{"formula": "amorphous Al2O3 film surface with an areal OH density of 7.2/nm²", "case": "reaction Mo(CO)6 → Mo(CO)5* + CO at a full inhibitor layer of butylphosphonic acid (bound by BuPO3H2 + OH* → PC4H10O3* + H2O; 5.4 per nm²), less one molecule per cell,, 1.11 nm² cell, gas at 10 Pa", "xc": "transition-state theory on optB88-vdW//r2SCAN+rVV10", "remark": "not checked against measurements; from a constrained structure, not a true saddle; one patch of a glass that a learned potential made; the final products' energy is unknown; the reference layer relaxed to a lower form; the slab has a lower form; with estimated vibrations", "log10 of the net rate per site in s⁻¹, ignoring competing reactions (150 °C)": -53.1, "log10 of the net rate per site in s⁻¹, ignoring competing reactions (250 °C)": -43.0, "log10 of the net rate per site in s⁻¹, ignoring competing reactions (350 °C)": -36.1}
{"formula": "Ru(CH2CHCHCH2)(CO)2(ads) → Ru(CH2CHCHCH2)(CO)(ads) + CO(ads) on Ru(0001)", "xc": "r2SCAN+rVV10//rev-vdW-DF2", "remark": "the same calculation in rev-vdW-DF2 missed its lab check", "activation barrier from the adsorbed reactant [eV]": 0.38}
{"formula": "α-Si3N4", "case": "Sr_Si, on the 6c site with 4 N neighbours at a mean 1.74 Å", "xc": "DD-RSH-CAM", "transition level above valence band (+1/0) [eV]": 1.23, "transition level below conduction band (+1/0) [eV]": 6.02}
{"formula": "wurtzite Al0.75Sc0.25N with compensating vacancies on 2.08% of the cation sites and compensating vacancies on 2.08% of the N sites", "case": "stress-free, one quasi-random Al35Sc12N47 cell, single domain", "xc": "GGA-PBEsol", "elastic constant C11 [GPa]": 289, "elastic constant C12 [GPa]": 141, "elastic constant C13 [GPa]": 115, "elastic constant C33 [GPa]": 184, "elastic constant C44 [GPa]": 94}
{"formula": "wurtzite AlN with Mg on 12.5% of the cation sites and W on 4.17% of the cation sites", "case": "stress-free, one quasi-random Al40Mg6W2N48 cell, single domain", "xc": "r²SCAN", "remark": "the same calculation in r2SCAN+rVV10 missed its lab check", "piezoelectric constant d33 [pm/V]": 8.2, "piezoelectric constant d31 [pm/V]": -3.0, "piezoelectric constant d15 [pm/V]": -2.4, "piezoelectric constant d33,f of a clamped film (along c) [pm/V]": 6.05}
{"formula": "bare TiN(100)", "case": "reaction MoCl5 → MoCl4* + Cl* at a full inhibitor layer of 1,2,4-triazole (bound by triazole → C2H2N3* + ½ H2; 5.6 per nm²), 1.78 nm² cell, gas at 10 Pa", "xc": "transition-state theory on optB88-vdW//r2SCAN+rVV10", "remark": "not checked against measurements; its electronic state is in doubt; the product can fall back, so it assumes a further step that takes 1 s; with estimated vibrations", "log10 of the net rate per site in s⁻¹, ignoring competing reactions (250 °C)": -7.5, "log10 of the net rate per site in s⁻¹, ignoring competing reactions (400 °C)": -7.1, "log10 of the net rate per site in s⁻¹, ignoring competing reactions (550 °C)": -8.4}
{"formula": "rearranged form of amorphous SiO2 with F", "case": "one impact of a neutral 5 eV Cl atom, incident along the normal, aimed at a point 0.1 Å from the highest Si atom, on a line that passes 0.89 Å from F 0.8 Å above the top and 0.10 Å from Si 0.4 Å below the top, slab at 0 K, at the moment of the greatest force on the projectile", "xc": "PBEsol on r2SCAN geometries", "remark": "not checked against measurements; one trajectory, not a mean; a learned potential made the glass", "potential energy (relative to the slab at rest and the projectile far away) [eV]": 1.29}
{"formula": "amorphous In-Ga-Zn-O (In:Ga:Zn = 1:3:2)", "case": "O atom (bonded to 1 In, 1 Ga and 2 Zn; 2.72 Å from the defect) at interstitial H (charge +1; as a hydroxyl; nearest metals Zn at 2.4 Å, In at 2.4 Å, Zn at 2.5 Å, Zn at 2.7 Å and Zn at 2.7 Å)", "xc": "r²SCAN", "remark": "not checked against measurements; a learned potential made the glass; without the cell's charged background, about 0.2 eV higher per unit of positive charge; with the core hole its sign may differ", "initial-state O 1s binding-energy shift (relative to its element's mean in the defect-free film) [eV]": 0.00, "initial-state O 1s binding-energy shift (relative to the same atom without the defect) [eV]": 0.01}
{"formula": "a-In-Sn-O with an In:Sn atomic ratio of 1:1", "xc": "r²SCAN", "remark": "a learned potential made the glass; not checked against measurements", "share of linked metal-oxygen polyhedra that share a corner [%]": 69, "share of linked metal-oxygen polyhedra that share an edge [%]": 30, "share of linked metal-oxygen polyhedra that share a face [%]": 1}
{"formula": "SrRuO3/t-PbTiO3 (P4mm)/SrRuO3 (001) junction with RuO2-terminated electrodes at zero bias (short circuit)", "case": "17 cation planes thick, ending in PbO, at -2% biaxial strain, cubic perovskite SrRuO3 strained to fit the film, abrupt single-domain model, at the interface that the polarization points away from", "xc": "r2SCAN+rVV10", "remark": "not checked against measurements", "areal density of contacts from the film's O to the electrode's Ru [per nm²]": 6.9, "shortest length of contacts from the film's O to the electrode's Ru [Å]": 1.92, "mean length of contacts from the film's O to the electrode's Ru [Å]": 1.92}
{"formula": "Cl substituting for Cu at the coincidence interface of Al-terminated θ-CuAl2(001) with two sheets of graphene", "case": "one solute atom per 1.08 nm², matched at 3:20 surface cells, rotated by 15°, graphene strained by 3.5% and -0.4%", "xc": "rev-vdW-DF2", "remark": "not checked against measurements; an idealized interface, with no sites tried inside the graphene; the solute relaxes over 1 Å off that site", "segregation energy from a substitutional site in bulk CuAl2 (negative if bound) (most stable site) [eV]": -2.13}
{"formula": "gaseous RhHCl2⁺", "case": "quartet, rearranged, cation of: dichlorohydridorhodium", "xc": "ωB97X-D3(BJ)", "lowest Hirshfeld spin population on one Cl atom": 0.06, "highest Hirshfeld spin population on one Cl atom": 0.51}
{"formula": "Si(001)-(2×1):H", "case": "reaction SiH4(g) + H* → SiH3* + H2(g) (exchange with a surface group; the two bonds swap partners) at a surface Ge atom next to Ge, 2.36 nm² cell", "xc": "transition-state theory on HSE06-D3(BJ)//r2SCAN+rVV10", "remark": "not checked against measurements", "log10 of the rate of crossing the barrier in s⁻¹ (from the gas at 1 Torr, per free site, 400 °C)": -11.9, "log10 of the rate of crossing the barrier in s⁻¹ (from the gas at 1 Torr, per free site, 600 °C)": -8.3, "log10 of the rate of crossing the barrier in s⁻¹ (from the gas at 1 Torr, per free site, 800 °C)": -6.0, "log10 of the rate of crossing the barrier in s⁻¹ (from the gas at 1 Torr, per free site, 1000 °C)": -4.4, "log10 of the rate constant of crossing the barrier in s⁻¹ (from the adsorbed state, 400 °C)": -5.0, "log10 of the rate constant of crossing the barrier in s⁻¹ (from the adsorbed state, 600 °C)": -1.1}
{"formula": "a shorted capacitor of wurtzite AlN (0001) between Ti(0001) electrodes", "case": "8 cation planes thick, hcp Ti strained to fit the film, single domain", "xc": "r2SCAN+rVV10", "remark": "the same calculation in HSE06 missed its lab check; the electrode is strained by up to 5.9%; an interface reacted", "electron barrier (interface that the polarization points away from) [eV]": 2.10, "electron barrier (interface that the polarization points toward) [eV]": 3.21, "hole barrier (interface that the polarization points away from) [eV]": 2.86, "hole barrier (interface that the polarization points toward) [eV]": 1.75}
{"formula": "the reaction CHCC* → CCC* + H* on Si-terminated ZrSi2(021) (axes c < a < b)", "xc": "r2SCAN+rVV10//rev-vdW-DF2", "remark": "the same calculation in rev-vdW-DF2 missed its lab check", "activation barrier from the adsorbed reactant [eV]": 1.49}
{"formula": "RhSi(011) surface reaction cyclo[CH(SiH3)CHCHCHCH]* → cyclo[CH(SiH2)CHCHCHCH]* + H* (MnP-type phase, silicon termination, unit cell with b < a < c)", "xc": "r2SCAN+rVV10//rev-vdW-DF2", "remark": "the same calculation in rev-vdW-DF2 missed its lab check; a pose with a barely broken bond is lower; the barrier may be too low, as DFT didn't follow the whole path; it probably has a faster way to split", "activation barrier from the adsorbed reactant [eV]": 0.11}
{"formula": "(20-21)[1-210] symmetric tilt grain boundary of hcp Re", "xc": "LAK + Landauer transport", "remark": "the same calculation in r2SCAN missed its lab check", "specific resistance [fΩ m²]": 1.01, "mean electron reflection probability [%]": 51.7, "Landauer conductance per area [×10¹⁵ S/m²]": 0.5112}
{"formula": "monoclinic HfO2", "sg": "P21/c", "case": "B on Hf's site, charge -1, C1 symmetry, local vibrational mode: the 3rd highest of 3, mostly of atoms other than the defect's B", "xc": "r²SCAN", "share of the mode's kinetic energy (on an O 1.40 Å from the defect's B)": 0.38, "share of the mode's kinetic energy (on an O 1.38 Å from the defect's B)": 0.31, "share of the mode's kinetic energy (on an O 1.36 Å from the defect's B)": 0.27, "share of the mode's kinetic energy (on the defect's B)": 0.03}
{"formula": "(110)-oriented 180° domain boundary in polar orthorhombic Hf0.5Zr0.5O2, space group Pca2_1", "case": "a twin that exchanges a and b, by the operation (b,a,-c), cations ordered in planes that alternate along c", "xc": "HSE06 on r2SCAN+rVV10 geometries", "remark": "not checked against measurements", "theoretical band gap (of a single domain, on the supercell's k-mesh) [eV]": 5.63, "theoretical band gap (with the walls, on the supercell's k-mesh) [eV]": 5.47, "valence band edge relative to a single domain's [eV]": 0.16, "conduction band edge relative to a single domain's [eV]": 0.00}
{"formula": "F-decorated O vacancy near the interface of amorphous Al2O3 on amorphous InGaZn4O7", "case": "1.9 Å into the amorphous Al2O3 from interface 1", "xc": "HSE", "remark": "one site in one model; a lower structure may be missing; not checked against measurements", "passivation reaction energy (negative if exothermic) exchanging atoms with F2 molecules (Fermi level at mid-gap of amorphous InGaZn4O7) [eV]": -2.96, "passivation reaction energy (negative if exothermic) from HF, releasing 1/2 H2 (Fermi level at mid-gap of amorphous InGaZn4O7) [eV]": -0.06}
{"formula": "amorphous InGaZnO4 (cooled at 270 K/ps)", "case": "Zn atom (neighbours O at 1.90, 1.97 and 2.10 Å; H at 1.62 Å; nearest metal Zn at 2.83 Å; 1.62 Å from the defect) at an O vacancy holding two H (charge 0; as two H on metals; the missing O was bonded to 3 Zn; nearest metals Zn at 1.6 Å, Zn at 2.1 Å, Zn at 2.3 Å, Zn at 3.1 Å and In at 3.7 Å)", "xc": "LAK on r2SCAN geometries", "remark": "such values missed their lab check; a learned potential made the glass", "quadrupole coupling C_Q of ⁶⁷Zn [MHz]": 20.1, "field-gradient asymmetry η": 0.24}
{"formula": "Lu-doped wurtzite Ga0.75Sc0.25N with Lu on 4.17% of cation sites", "case": "stress-free, one quasi-random Ga34Sc12Lu2N48 cell", "xc": "GGA-PBEsol", "remark": "the same calculation in r2SCAN+rVV10 missed its lab check", "optical permittivity perpendicular to c": 6.22, "optical permittivity along c": 6.39}
{"formula": "gas-phase dissociative ionization e⁻ + GaMe3(NH3) → GaMe2(NH3)⁺ + CH3 + 2 e⁻", "xc": "B2GP-PLYP-D3(BJ)//ωB97X-D3(BJ)", "remark": "not checked against measurements", "thermochemical threshold energy at 0 K [eV]": 8.16}
{"formula": "Au substituting for Si at the Σ7 (321)[-111] symmetric tilt grain boundary in diamond-cubic Si", "case": "charge 0, one solute atom per 1.66 nm²", "xc": "HSE", "remark": "not checked against measurements", "segregation energy from a substitutional site in bulk Si (negative if bound) (most stable site) [eV]": -1.12}
{"formula": "H–Sr pair (neutral atoms, isolated)", "case": "lowest electronic state found", "xc": "scalar-relativistic r2SCAN", "highest occupied orbital energy (0.6 Å apart) [eV]": -3.65, "highest occupied orbital energy (0.7 Å apart) [eV]": -3.60, "highest occupied orbital energy (0.8 Å apart) [eV]": -3.28, "highest occupied orbital energy (0.9 Å apart) [eV]": -3.28, "highest occupied orbital energy (1 Å apart) [eV]": -3.17, "highest occupied orbital energy (1.1 Å apart) [eV]": -3.03}
{"formula": "vacuum-separated ZrO2 (100) slab containing 6 cation planes and constructed from the non-centrosymmetric orthorhombic structure (space group Pca2_1)", "case": "polar axis c, 1×2 cell, bare, doped with 2 Y for Zr and 1 O vacancy per 51 Å² cell, dopants in the middle layers", "xc": "r2SCAN+rVV10", "remark": "not checked against measurements; the doped film is only metastable; the k-mesh can miss a band edge", "ionisation energy (face with the higher vacuum level) [eV]": 7.58, "ionisation energy (face with the lower vacuum level) [eV]": 7.25, "electron affinity (face with the higher vacuum level) [eV]": 3.88, "electron affinity (face with the lower vacuum level) [eV]": 3.54, "theoretical band gap (counting any surface states) [eV]": 3.70}
{"formula": "perovskite SrHfO3 with 1 Sc_Hf and 1 Nb_Hf substitutions in 8 formula units", "case": "lowest arrangement found, stress-free, space group P-1", "xc": "HSE06 on r2SCAN+rVV10 geometries", "remark": "not checked against measurements", "theoretical band gap [eV]": 4.60}
{"formula": "the gas-phase dissociative electron attachment e⁻ + GeCl3(Me-amd) → GeCl3⁻ + Me-amd", "case": "Me-amd: N,N'-dimethylacetamidinato", "xc": "ωB97M-V//ωB97X-D3(BJ)", "remark": "not checked against measurements", "thermochemical threshold energy at 0 K [eV]": -0.57}
{"formula": "Co:ZrO2 in the antipolar Pbca phase, 3.12 cation% Co, with compensating V_O on 1.56% of O sites", "case": "stress-free, one quasi-random Zr31CoO63 cell", "xc": "GGA-PBEsol", "remark": "not checked against measurements", "shortest edge of the pseudocubic cell [Å]": 5.018, "middle edge of the pseudocubic cell [Å]": 5.079, "longest edge of the pseudocubic cell [Å]": 5.240}
{"formula": "gaseous InF2", "xc": "PBE0-D3(BJ)", "dipole moment [D]": 3.26, "HOMO energy [eV]": -7.68, "theoretical HOMO-LUMO gap [eV]": 3.01, "zero-point energy [kJ/mol]": 7.5, "standard entropy at 298 K [J/(mol K)]": 291, "harmonic wavenumber of the strongest infrared band [cm-1]": 571}
{"formula": "orthorhombic CaSi", "sg": "Cmcm", "case": "Ca_Si", "xc": "r2SCAN + dilute-defect thermodynamics", "remark": "not checked against measurements", "effective formation energy at low temperature (stoichiometric crystal) [eV]": 3.56}
{"formula": "single F-for-O substitution in an amorphous oxide with cation composition In:Ga:Zn = 2:1:2", "case": "at an O site originally bonded to Ga at 1.80 Å, Zn at 1.96 Å, In at 2.10 Å", "xc": "HSE", "remark": "a learned potential made the glass; not checked against measurements; one site in one model; in a larger cell the conduction band may take its electrons", "transition level below conduction band (+1/-1) [eV]": -0.78}